Computed values

| Formula | Space group | Case | Functional | Remark | Result |
|---|---|---|---|---|---|
| gaseous AlCl2(Me-amd) | - | name: dichloro(N,N'-dimethylacetamidinato)aluminium | binary-encounter-Bethe (BEB) theory on G0W0 levels//ωB97X-D3(BJ) | this method missed its lab check | peak total electron-impact ionization cross section 24.4 Å² |
| hexagonal gallium mononitride | - | interstitial Mo (Mo_i), charge +2, spin 1, about Cs symmetry, nucleus: N with 3 Ga at 1.93 to 1.96 Å and 1 Mo at 2.08 Å, 2.08 Å from the atom with the most spin | PBEsol on HSE06 geometries | - | isotropic ¹⁴N hyperfine coupling a 0.22 MHz; axial ¹⁴N hyperfine coupling b (A∥ = a + 2b) -1.89 MHz; quadrupole coupling eQVzz/h of ¹⁴N -1.34 MHz; net spin on the atom (in its Voronoi cell) 0.163 electrons |
| Al(CH3)2 on RuAl(100), Al-terminated, precovered with acac (2.5 nm⁻²) | - | 1.61 nm² cell, acac: acetylacetonate | RPBE//rev-vdW-DF2 | the same calculation in rev-vdW-DF2 missed its lab check on clean surfaces | formation energy (against Al(s), CH4(g) and H2(g)) 2.08 eV |
| interstitial O near the interfaces of the Si(110)/SiO2/HfO2 stack | - | 0.7 Å inside amorphous SiO2 from interface 1 between SiO2 and the upper (110) surface of Si, coordinated by 2 Si (q = 0) or 2 Si (q = -2) | HSE06 | one site in one model; one charge is only metastable; its rebonding leaves an atom further out short of a bond; the defect moves or rebonds away from this site; its depth differs with its charge; this method missed its lab check | transition level above valence band of Si (0/-2) 2.57 eV; transition level below conduction band of Si (0/-2) -1.44 eV; transition level above valence band of amorphous SiO2 (0/-2) 6.13 eV; transition level below conduction band of amorphous SiO2 (0/-2) 1.34 eV; transition level above valence band of amorphous HfO2 (0/-2) 5.42 eV; transition level below conduction band of amorphous HfO2 (0/-2) 0.13 eV |
| amorphous InGaO_x (In/Ga = 3/1) | - | O atom (bonded to 3 In and 1 Ga; 2.71 Å from the defect) at an O vacancy holding two H (charge +2; as one H on metal and a hydroxyl; the missing O was bonded to 4 In; nearest metals In at 2.2 Å, In at 2.2 Å, In at 2.2 Å, In at 2.7 Å and In at 3.8 Å) | LAK on r2SCAN geometries | such values missed their lab check; a learned potential made the glass | quadrupole coupling C_Q of ¹⁷O 2.62 MHz |
| Cu monomer at a close-packed step on Au(100) | - | - | transition-state theory on PBEsol with r2SCAN+rVV10's prefactor | the same calculation in r2SCAN+rVV10 missed its lab check on barriers; the prefactor is assumed, and may be tenfold off | rate per path of descending the step by exchange (25 °C) 6200 s⁻¹; rate per path of descending the step by exchange (100 °C) 370000 s⁻¹; rate per path of descending the step by exchange (250 °C) 3.9e+07 s⁻¹; rate per path of descending the step by exchange (400 °C) 5.2e+08 s⁻¹ |
| aqueous complexation of [Cu(H2O)4]⁺ by C7H3NO4²⁻ yielding [Cu(C7H3NO4)(H2O)2]⁻ + 2 H2O | - | ligand, in any protonation state: dipicolinate | ωB97M-V/SMD//B3LYP-D4 with 12 explicit outer waters | this method missed its lab check; the method's mean absolute error on like measurements is 2.5 log units; a structure keeps a stray imaginary mode | log10 of the binding constant at 25 °C 7.8; standard Gibbs energy of reaction at 25 °C -44.6 kJ/mol |
| B1 magnesium monoxide | - | S replacing O (S_O), charge +1, spin 1/2, about D2h symmetry, nucleus: O with 6 Mg at 2.10 to 2.14 Å, 3.0 Å from the atom with the most spin, mean of 8 alike | DD-PBE0 on HSE06 geometries | - | isotropic ¹⁷O hyperfine coupling a -1.80 MHz; axial ¹⁷O hyperfine coupling b (A∥ = a + 2b) -3.06 MHz; quadrupole coupling eQVzz/h of ¹⁷O -0.57 MHz; net spin on the atom (in its Voronoi cell) 0.016 electrons |
| the reaction CH3CH2I* → CH2CH2I* + H* on Rh(111) precovered with 1.3 hfac per nm² | - | 1.57 nm² cell, hfac: hexafluoroacetylacetonate | harmonic transition-state theory on RPBE//rev-vdW-DF2 | further bonds break past the saddle | log10 of the forward rate constant in s⁻¹ (200 °C) 3.2; log10 of the forward rate constant in s⁻¹ (300 °C) 4.9; log10 of the forward rate constant in s⁻¹ (400 °C) 6.1 |
| rutile magnesium difluoride | P42/mnm | vanadium replacing Mg | HSE06 | this method missed its lab check on levels | zero phonon line (hole capture at charge 0) 5.04 eV; relaxation energy (hole capture at charge 0) 1.65 eV; mean phonon energy (hole capture at charge 0) 64 meV; lower bound on the Huang Rhys factor (hole capture at charge 0) 25.8; classical barrier to nonradiative capture (hole capture at charge 0) 1.73 eV; emission peak if radiative (hole capture at charge 0) 3.38 eV |
| (100)-oriented β-ZrF4 surface | - | reaction Zr* + 4 F* + 2 H2O(g) → Zr vacancy + ZrF2(OH)2(g) + 2 HF(g) at a top Zr atom (originally bonded to 6 F), lateral cell area of 1.54 nm² | HSE06-D3(BJ)//r2SCAN+rVV10 | r2SCAN+rVV10 missed its lab check on which materials etch | overall reaction energy per atom removed 4.11 eV |
| a-HfO2/a-In3GaZn2O8 stack | - | In atom (bonded to 5 O at 2.09 to 2.17 Å; 2.3 Å from the defect's centre; 1.8 Å into the amorphous In3GaZn2O8 from the interface) at an O vacancy (charge +2; 0.4 Å into the amorphous HfO2 from the interface) in a stack | r2SCAN ΔSCF on HSE06 geometries | atoms' shifts narrowly missed their lab check; one small model of the interface; includes a wider rearrangement of the stack; atoms move off their sites | core-level In 3d binding-energy shift (relative to the mean line inside the amorphous In3GaZn2O8 without the defect) 0.46 eV |
| monoclinic zirconium(IV) oxide | - | Nb replacing Zr (Nb_Zr), charge 0, spin 1/2, about C1 symmetry, nucleus: O with 1 Nb at 2.00 Å and 2 Zr at 2.10 to 2.15 Å, 2.0 Å from the atom with the most spin | r2SCAN on HSE06 geometries | the sign means little, as η is near 1 | quadrupole coupling eQVzz/h of ¹⁷O 1.52 MHz |
| diamond cubic elemental silicon | - | Pt substitutional complexed with a Te substitutional (Pt_Si–Te_Si), μ_tot(q = +2) = 0 μB, μ_tot(q = +1) = 1 μB | DD-r2SCAN | such barriers missed their lab check, and real ones can be far lower | Marcus capture barrier (electron capture at charge +2) 1.22 eV; classical capture barrier from the configuration-coordinate curves (hole capture at charge +1) 0.02 eV; Marcus capture barrier (hole capture at charge +1) 0.02 eV |
| TaN | P-62m | P migration by the interstitial mechanism, at rest P takes a site of N and pushes that atom out, in the fastest direction, along [001], under 1 bar of P2, as if the solution stayed dilute and no compound formed | r2SCAN+rVV10 + harmonic transition-state theory on rescaled r2SCAN geometries and vibrations | not checked against measurements; the small cell strains the interstitial, raising its energy; the small cell strains the saddle, raising its energy; one saddle of the network is mostly a move of host atoms, with an assumed prefactor; a lower path may have been missed | log10 of the permeability in atoms/(m s) (100 °C) -99.0; log10 of the permeability in atoms/(m s) (400 °C) -47.4; log10 of the permeability in atoms/(m s) (800 °C) -23.5 |
| added Ta atom in a-Ti35Al15N50 | - | starting positions at the largest voids, after relaxation, mean over sites | r2SCAN | a learned potential made the glass | Bader charge of Ta (at rest) 1.99 e; Bader volume of Ta (at rest) 12.8 Å³; magnetic moment of Ta (at rest) 0 μB; distance from Ta to its nearest atom (at rest) 1.98 Å |
| amorphous In2O3 | - | O atom (neighbours In at 2.06 Å (which has 5 O), In at 2.12 Å (6 O), In at 2.15 Å (6 O); 3.86 Å from the defect) at an O vacancy (charge +2; the missing O was bonded to 4 In; nearest metals In at 2.1 Å, In at 2.1 Å, In at 2.6 Å, In at 3.0 Å and In at 3.5 Å) | HSE06 on r2SCAN geometries | such values missed their lab check; a learned potential made the glass | quadrupole coupling C_Q of ¹⁷O 5.15 MHz; field-gradient asymmetry η 0.56 |
| amorphous GaZnO_x (Ga/Zn = 1/5) | - | Zn atom (with a share of the trapped electrons; neighbours O at 1.91, 1.97 and 2.25 Å; nearest metal Zn at 2.49 Å; 4.9 Å from the defect) at interstitial H (charge -1; as a hydroxyl; nearest metals Zn at 2.5 Å, Zn at 2.5 Å, Zn at 2.8 Å, Zn at 2.9 Å and Ga at 3.0 Å) | r2SCAN | a learned potential made the glass; metals trap two of the electrons, and in HSE06 such forms are almost never as stable as charge +1; includes a lasting rearrangement of the glass | gain of s electrons in the atom's sphere (relative to the same atom without the defect) 0.06 |
| one Cd atom on a substrate-free 1H-MoTe2 single layer with an isolated Te vacancy in the upper atomic plane of Te | - | at the site where it settles coming from above | r2SCAN+rVV10 | - | Bader charge of Cd 0.25 e; Hirshfeld moment of Cd 0.13 μB; net spin moment 2 μB; shortest Cd-Mo distance 2.82 Å |
| α-aluminum(III) oxide | - | Mo replacing Al (Mo_Al), μ_tot(q = -2) = 1 μB, μ_tot(q = -3) = 0 μB | DD-r2SCAN | such values missed their lab check | relaxation energy (charge -2, from the geometry of charge -3) 1.13 eV; Huang Rhys factor (charge -2, from the geometry of charge -3) 14; effective phonon energy (charge -2, along the -2/-3 configuration coordinate) 72 meV; relaxation energy (charge -3, from the geometry of charge -2) 1.11 eV; Huang Rhys factor (charge -3, from the geometry of charge -2) 14; effective phonon energy (charge -3, along the -2/-3 configuration coordinate) 70 meV |
| moly disilicide | I4/mmm | freestanding 1.17-nm-thick (001)-oriented thin film, 9 atomic layers, Si termination top and bottom, bulk-truncated d_12(Si–Mo) = 1.29 Å, ordered N adatoms (9.7 nm⁻²) on the top face only, 300 K, I ∥ [010] | r2SCAN | not checked against measurements | ballistic conductance per width 4.88 G₀/nm; ballistic conductance per cross-sectional area 0.323 ×10¹⁵ S/m²; ratio to the bulk's ballistic conductance per area 2.98; ratio to the bulk's conductivity (at the same constant relaxation time) 1.88; ratio to the clean film's ballistic conductance (along the same crystal direction) 1.44 |
| Si2N2O film on the Si(001) substrate | - | Si atom (bonded to 2 O at 1.59 to 1.60 Å and 2 N at 1.65 to 1.83 Å; 2.8 Å from the defect's centre; 3.9 Å into the amorphous Si2N2O from the interface) at an O vacancy (charge +2; 2.8 Å into the amorphous Si2N2O from the interface) in a stack | r2SCAN ΔSCF on HSE06 geometries | atoms' shifts narrowly missed their lab check; one small model of the interface; the frozen core made Si's shifts 12% too large in test molecules | core-level Si 2p binding-energy shift (relative to the same atom without the defect) 1.00 eV |
| β-Si3N4(0001) with NH2 and NH coverages of 6.0 and 6.0 nm⁻² | - | etch step (*N)2TiF2 + HCl(g) → (*N)TiClF2 + *NH (HCl breaking the Ti-N back bond; once the site has reacted with 1 HF; Ti in place of the reacting Si atom; the site also has a dative bond to *NH2), periodic slab with a lateral area of 1.50 nm² | r2SCAN+rVV10 | charges from the smooth valence density | total Bader charge of the atoms that came from the gas (after the step, with any gaseous product gone) -0.17 e |
| added Ga atom in a-Al3O3N | - | defect charge +1, ensemble average over cells | HSE06 on r2SCAN geometries | not checked against measurements; a learned potential made the glass; a lower path may be missing | barrier to migrate 10 Å from its lowest site 2.88 eV |
| 2D heterojunction of monolayer HfSe2 and polar α-In2Se3-structured monolayer Ga2Se3 | - | 1×1 on 1×1, polar layer lattice-matched by strain and polarized toward HfSe2, contact on its tetrahedral side | rev-vdW-DF2 | not checked against measurements; rough, as the gap is nearly or fully closed | electrostatic potential step (vacuum above minus below) 0.818 V |
| the sublimation 1/2 Ni2(C8H20O4Sb)4(s) → NiC16H40O8Sb2(g) | - | molecular crystal, space group P-1, 1 formula unit per primitive cell | PBE0-D4//rev-vdW-DF2 | the same calculation in rev-vdW-DF2 missed its lab check on differences between like compounds | static sublimation energy (no vibrations) 202.7 kJ/mol; sublimation enthalpy at 298 K (estimated as the static energy minus 2RT) 197.8 kJ/mol |
| monoclinic HfO2 | P21/c | Al on Hf's site next to a vacancy of O, on the O site with 3 Hf neighbours at a mean 2.08 Å, net spin 1 μB at charge 0 and 0 μB at charge -1, in a metastable form at charge -1 | r2SCAN | the host also self-traps holes; such values missed their lab check | emission width at 0 K (hole capture at charge -1) 0.49 eV |
| reaction Ru(chd)(CO)* → Ru(chd)* + CO* on Ru(10-11) | - | chd: 1,3-cyclohexadiene | harmonic transition-state theory on rev-vdW-DF2 | this method missed its lab check on barriers; an adsorbate's ring lies on the surface, and has nearly left its metal; the barrier may be far too high, as the path may not begin at the reactant's lowest pose | log10 of the forward rate constant in s⁻¹ (200 °C) 7.0; log10 of the forward rate constant in s⁻¹ (300 °C) 8.1; log10 of the forward rate constant in s⁻¹ (400 °C) 8.9; log10 of the backward rate constant in s⁻¹ (300 °C, per site at unit coverages) 9.3 |
| (101) surface of α-cristobalite SiO2 with 4.9 Q³ silanols/nm² | - | band of the O-H stretch of weakly hydrogen-bonded OH bonded to Si (the lower in wavenumber of 2 such; one mode per cell) at the reacting site before the step O-SiMe3* + MoO2Cl2 → O-MoO2Cl* + SiMe3Cl (earlier: SiMe3(NMe2) binds at O-H and loses NMe2 as HNMe2), lateral cell size 1.6 nm² | PBEsol | such values missed their lab check in r2SCAN+rVV10 | harmonic wavenumber 3506 cm-1 |
| EtSH adsorbed on zinc-blende ZnS(110), with one H2S for each top Zn, a third of them split into SH and H | - | molecular adsorption, coverage 0.82 nm⁻² | ωB97M-V//r2SCAN+rVV10 | not checked against measurements; at best metastable, as a reacted form is lower in r2SCAN+rVV10 | adsorption energy (negative if bound) -0.45 eV |
| hexagonal lanthanum sesquioxide | P-3m1 | Al replacing La complexed with N replacing O (Al_La–N_O), charge +2, at a 4-fold site of O, C1 symmetry, local vibrational mode: the 2nd highest of 5 | RPBE at r2SCAN's lattice | its lab check passed, but had no case like this | harmonic wavenumber 699 cm-1 |
| an α-In2Se3-type monolayer of Ga2SeTe2 (Te-Ga-Se-Ga-Te from the bottom) | - | in a form with sixfold metals and the middle anion centred (AbCaB), on its own relaxed lattice | r2SCAN | not checked against measurements; the gap closes away from the polar form, so it's sensitive to the k-mesh; the polar form is unstable | energy relative to the polar form 673.56 meV per 5-atom cell |